| formula | method | remark | energy of a form that breaks surface bonds, relative to the lowest intact form [eV] |
|---|---|---|---|
| 4-atom niobium nucleus on the clean TiC(100) surface | r2SCAN+rVV10 | this method missed its lab check; reactions weren't searched for, so a lower one may exist | 2.31 |